DFT results

With r2SCAN, we obtain for monoclinic PbCd<sub>2</sub>ZnSe<sub>4</sub> (Pm) a mean electron mass of 0.18 m_e. Calculations on orthorhombic C<sub>2</sub>N<sub>2</sub>S<sub>3</sub> (Pnma) (at 8 gigapascals) with rVV10 yield a mean electron mass of 0.72 m_e. Calculations on 3R-MoSe<sub>2</sub> (uniaxial strain ∥ [0001]: +2%) with HLE17 (remark: doubtful) yield a mean electron mass of 0.78 m_e. As measured, MoSe2 (P63/mmc) has an electron mass of 0.8 m_e (monolayer). Calculations on orthorhombic ordered CsMg<sub>0.5</sub>Cd<sub>0.5</sub>Sb<sub>0.75</sub>As<sub>0.25</sub> (Fmm2) (at 0.5 gigapascals) with r2SCAN yield a mean electron mass of 0.21 m_e. With HSE06, we obtain for Ta4Os2NiPdSn4 (I-4) a mean electron mass of 0.59 m_e. Calculations on orthorhombic CClN (Pmmn) (at 3 gigapascals) with r2SCAN yield a mean electron mass of 0.79 m_e. With r2SCAN+D3(BJ), we obtain for triclinic CH<sub>3</sub>N<sub>3</sub>O<sub>2</sub>Se (P-1) (biaxial ε<sub>∥</sub> = +1.6%, (010) plane) (remark: doubtful) a mean electron mass of 3.39 m_e. Calculations on tetragonal Pb<sub>2</sub>SnZrO<sub>6</sub> (P4/mmm) with PBEsol yield a mean electron mass of 0.28 m_e. Calculations on rhombohedral RbCuF<sub>6</sub> (R-3) with HSE06 (remark: doubtful: two programs disagree under PBEsol) yield a mean electron mass of 4.39 m_e. With rev-vdW-DF2, we obtain for orthorhombic CCl<sub>2</sub>F<sub>3</sub>I (Cmce) (uniaxial strain ∥ [001]: -2.4%) (remark: doubtful) a mean electron mass of 4.07 m_e. With SCAN+rVV10, we obtain for tetragonal CuAl<sub>3</sub>As<sub>2</sub>S<sub>2</sub> (P-4m2) (remark: doubtful) a mean electron mass of 0.39 m_e. With PBEsol, we obtain for orthorhombic Cs<sub>2</sub>ZnClI<sub>3</sub> (Immm) a mean electron mass of 0.46 m_e. With rev-vdW-DF2, we obtain for triclinic ordered SnS<sub>1.5</sub>Se<sub>0.5</sub> (P-1) (biaxial ε<sub>∥</sub> = -3.6%, (001) plane) (remark: doubtful: the gap is so narrow that the bands may be inverted) a mean electron mass of 0.33 m_e. Calculations on orthorhombic Mg<sub>2</sub>AgAlS<sub>4</sub> (Ama2) with r2SCAN yield a mean electron mass of 0.26 m_e. With rVV10, we obtain for triclinic C<sub>9</sub>H<sub>5</sub>N (P-1) (remark: doubtful) a mean electron mass of 2.04 m_e. With r2SCAN, we obtain for cubic Ag<sub>2</sub>HfSO<sub>6</sub> (Fm-3m) a mean electron mass of 0.33 m_e.